Computed values

Formula, Case, Method, Remark, Log10 of the uptake rate on W(110) over that on Si3N4 (150 °C), Log10 of the uptake rate on W(110) over that on Si3N4 (250 °C), Log10 of the uptake rate on W(110) over that on Si3N4 (350 °C)
clean W(110) vs. a-Si3N4 bearing 4.3 NH2/nm² and 4.3 NH/nm², "initial uptake of triethylaluminium after the inhibitor (dimethylamino)trimethylsilane (100 Pa; a full layer wherever it stays), at 10 Pa precursor", transition-state theory on optB88-vdW//r2SCAN+rVV10 (no better than guessing on published processes), "r2SCAN+rVV10 missed its lab check on sticking probabilities; first steps on ideal surfaces, not a film's selectivity; one patch of a glass that a learned potential made; the slab has a lower form; this approach missed its lab check on selectivity; uptake on W(110) is rough", -6.5, -6.3, -5.6